DFT results

gadolinium scandate (GdScO₃) (Pnma); DFT-r2SCAN; electrons per atom (filled shells, O 2p): 4.9; band centre from the valence band top (filled shells, O 2p): -1.62 eV
CrMnRh4Ga2 (P4/mmm); DFT-r2SCAN; electrons per atom (filled shells, Ga 4s): 1.2; band centre from the Fermi level (filled shells, Ga 4s): -7.39 eV; electrons per atom (filled shells, Ga 4p): 2.3; band centre from the Fermi level (filled shells, Ga 4p): -4.01 eV
W₂O₃(PO₄)₂ (Pnnm); DFT-r2SCAN; electrons per atom (filled shells, W 5d): 3.1; band centre from the valence band top (filled shells, W 5d): -4.26 eV; electrons per atom (filled shells, P 3p): 1.0; band centre from the valence band top (filled shells, P 3p): -5.34 eV; electrons per atom (filled shells, O 2p): 4.9; band centre from the valence band top (filled shells, O 2p): -2.81 eV
Sr₂Pd₄Ge₃As (P4̄m2); DFT-r2SCAN; electrons per atom (filled shells, As 4s): 1.7; band centre from the Fermi level (filled shells, As 4s): -11.24 eV; electrons per atom (filled shells, As 4p): 3.8; band centre from the Fermi level (filled shells, As 4p): -3.47 eV
NaLaSiS4 (P21); DFT-r2SCAN; electrons per atom (filled shells, La 5d): 1.7; electrons per atom (filled shells, La 4f): 0.2; band centre from the valence band top (filled shells, La 4f): -1.14 eV; electrons per atom (filled shells, Si 3p): 2.2; electrons per atom (filled shells, S 3p): 4.8; band centre from the valence band top (filled shells, S 3p): -1.74 eV
L21 AgAuZn₂; DFT-r2SCAN; electrons per atom (filled shells, Ag 4d): 9.9; band centre from the Fermi level (filled shells, Ag 4d): -5.43 eV; electrons per atom (filled shells, Au 5d): 9.8; band centre from the Fermi level (filled shells, Au 5d): -5.18 eV; electrons per atom (filled shells, Zn 3d): 10; band centre from the Fermi level (filled shells, Zn 3d): -7.89 eV
C₅H₈O₃S₂ (P2₁/c); r2SCAN+rVV10; electrons per atom (filled shells, C 2p): 2.6; band centre from the valence band top (filled shells, C 2p): -5.28 eV; electrons per atom (filled shells, H 1s): 0.6; band centre from the valence band top (filled shells, H 1s): -5.49 eV; electrons per atom (filled shells, O 2p): 4.5; band centre from the valence band top (filled shells, O 2p): -4.69 eV
NaPu(PO₄)₂ (C2/m); r2SCAN+U; electrons per atom (filled shells, O 2p): 4.9; band centre from the valence band top (filled shells, O 2p): -2.93 eV
strontium tantalum oxynitride (SrTaO₂N) (Pmn2₁); DFT-r2SCAN; electrons per atom (filled shells, Ta 5d): 2.5; band centre from the valence band top (filled shells, Ta 5d): -4.35 eV; electrons per atom (filled shells, O 2p): 5.1; band centre from the valence band top (filled shells, O 2p): -3.74 eV; electrons per atom (filled shells, N 2p): 4.3; band centre from the valence band top (filled shells, N 2p): -2.42 eV
C₁₂H₁₂O₆P₂Pb (C2/c); r2SCAN+rVV10; electrons per atom (filled shells, Pb 6s): 1.9; band centre from the valence band top (filled shells, Pb 6s): -4.37 eV; electrons per atom (filled shells, Pb 6p): 0.8; band centre from the valence band top (filled shells, Pb 6p): -3.37 eV; electrons per atom (filled shells, H 1s): 0.6; band centre from the valence band top (filled shells, H 1s): -5.21 eV
Ag₄Au₃In (C2/m); DFT-r2SCAN; electrons per atom (filled shells, Ag 4d): 9.9; band centre from the Fermi level (filled shells, Ag 4d): -4.87 eV; electrons per atom (filled shells, Au 5d): 9.8; band centre from the Fermi level (filled shells, Au 5d): -4.46 eV; electrons per atom (filled shells, In 5s): 1.3; band centre from the Fermi level (filled shells, In 5s): -6.19 eV
Rb₂PbPu₃O₁₂ (P1̄); r2SCAN+U; electrons per atom (filled shells, Rb 4p): 6.0; band centre from the valence band top (filled shells, Rb 4p): -9.07 eV; electrons per atom (filled shells, Pb 6s): 1.8; band centre from the valence band top (filled shells, Pb 6s): -5.20 eV; electrons per atom (filled shells, Pb 6p): 0.7; band centre from the valence band top (filled shells, Pb 6p): -3.36 eV
BaAuInGa₂ (Imm2); DFT-r2SCAN; electrons per atom (filled shells, In 5p): 2.2; band centre from the Fermi level (filled shells, In 5p): -3.16 eV; electrons per atom (filled shells, Ga 4s): 1.3; band centre from the Fermi level (filled shells, Ga 4s): -5.94 eV; electrons per atom (filled shells, Ga 4p): 2.3; band centre from the Fermi level (filled shells, Ga 4p): -2.80 eV
HfPt₅As (P4/mmm); DFT-r2SCAN; electrons per atom (filled shells, As 4p): 3.5; band centre from the Fermi level (filled shells, As 4p): -5.89 eV
Ag₂Ga₄Al (R3̄m); DFT-r2SCAN; electrons per atom (filled shells, Ag 4d): 9.8; band centre from the Fermi level (filled shells, Ag 4d): -5.49 eV; electrons per atom (filled shells, Ga 4s): 1.2; band centre from the Fermi level (filled shells, Ga 4s): -5.87 eV; electrons per atom (filled shells, Ga 4p): 2.1; band centre from the Fermi level (filled shells, Ga 4p): -4.22 eV
Ta2RuPtSn2 (I-42d); DFT-r2SCAN; electrons per atom (filled shells, Sn 5s): 1.3; band centre from the valence band top (filled shells, Sn 5s): -7.78 eV; electrons per atom (filled shells, Sn 5p): 3.0; band centre from the valence band top (filled shells, Sn 5p): -2.88 eV